Calculated properties

RPBE on rescaled r²SCAN geometries run on CoAl intermetallic in Pm-3m, No. 221, He bound to the Al vacancy, He coordinated by 8 Co and 6 Al, vacancy formation energy included, He referenced to He gas and removed Al to elemental Al (remark: not checked against measurements; run without spin, though r2SCAN would give the crystal moments) finished: heat of solution without zero-point correction = 4.88 eV, E_sol incl. r2SCAN ZPE = 4.97 eV
HSE06 on r²SCAN geometries run on amorphous silicon oxycarbide with 9% C and without H, containing one interstitial Sn atom, defect charge +2, E_F at mid-gap, mean over cells (lowest-energy site in each) (remark: not checked against measurements; the glass is a bond-switching model) finished: solution energy relative to a free Sn atom = -1.00 eV
r²SCAN+rVV10 on rescaled r²SCAN geometries run on TiC (titanium carbide) in Fm-3m, No. 225, Cl bound to the Ti vacancy, V_Ti-trapped Cl, 5 Ti/6 C coordination, host C relaxed away from lattice sites, V_Ti formation counted, Cl delivered by HCl with H2 evolved, pure Ti reference (remark: not checked against measurements) finished: heat of solution without zero-point correction = 6.89 eV, E_sol incl. r2SCAN ZPE = 6.91 eV
PBEsol on r²SCAN geometries run on CoSi2 (cobalt silicide) in Fm-3m, No. 225, rhenium at an interstitial site (Re_{i}) (remark: not checked against measurements) finished: solution energy of Re relative to bulk Re = 0.44 eV
r²SCAN+rVV10 on r²SCAN geometries run on interstitial Ag atom in sp²-bonded a-BN, defect charge -1, E_F at mid-gap, mean over cells (lowest-energy site in each) (remark: not checked against measurements; the glass is a bond-switching model; the guest binds to a flaw of the glass in some cells; the glass settled further in some cells; charge or spin leaves the guest in some cells) finished: solution energy relative to bulk Ag = 2.07 eV, solution energy relative to a free Ag atom = -1.10 eV
RPBE on r²SCAN geometries run on Ta4N3 in I4/mmm, interstitial Ni, vacancy-ordered rock-salt structure (remark: not checked against measurements) finished: solution energy of Ni relative to bulk Ni = 2.33 eV
RPBE on r²SCAN geometries run on TaB2 (tantalum boride) in P6/mmm, No. 191, platinum at an interstitial site (Pt_{i}) (remark: not checked against measurements; it pushes an atom of B off its site) finished: solution energy of Pt relative to bulk Pt = 6.16 eV
optB86b-vdW on r²SCAN geometries run on WN (tungsten nitride) in Pm-3m, No. 221, indium-for-nitrogen substitution (In_{N}) (remark: not checked against measurements) finished: In impurity formation energy, referenced to bulk In and N2 = 5.70 eV
PBEsol on r²SCAN geometries run on Os in P63/mmc, No. 194, substitutional iridium (Ir_{Os}) (remark: not checked against measurements) finished: solution energy of Ir relative to bulk Ir = -0.04 eV
r²SCAN+rVV10 on r²SCAN geometries run on an extra Ni atom in amorphous WO3, charge +2, Fermi level at mid-gap, mean over cells' lowest sites (remark: not checked against measurements; a learned potential made the glass; the glass settled further in some cells) finished: solution energy relative to bulk Ni = -2.67 eV, solution energy relative to a free Ni atom = -7.52 eV
optB86b-vdW on r²SCAN geometries run on TaSi2 in P6222, Zr on Si's site (remark: not checked against measurements) finished: Zr impurity formation energy, referenced to bulk Zr and bulk Si = 1.85 eV
PBEsol on r²SCAN geometries run on Mo3Si in Pm-3n, Be on Mo's site (remark: not checked against measurements) finished: Be impurity formation energy, referenced to bulk Be and bulk Mo = 1.47 eV